Simulation summary

NaCl-type ThGe | r2SCAN+rVV10, for its lowest face | specific surface energy: 1.11 J/m2 | electron work function: 3.96 eV